1. Al(CH₃)Cl₂ on Al/Co-terminated CoAl(110): rev-vdW-DF2 (remark: some starts fell apart, so it may be short-lived) shortest bond from adsorbate Al to surface Co 2.35 Å, shortest bond from adsorbate Al to surface Al 3.11 Å, shortest bond from adsorbate Cl to surface Al 2.55 Å, shortest bond from adsorbate Cl to surface Co 2.37 Å, Al-C bond length within the adsorbate 1.96 Å, C-H bond length within the adsorbate 1.10 Å
2. AlEt3 adsorbed on bare Co(0001), coverage 1.19 per nm², intact: vdW-DF2 (remark: partly dissociated, with a bond stretched by over 18%; at best metastable, as a reacted form is lower in r2SCAN+rVV10) shortest bond from adsorbate Al to surface Co 2.60 Å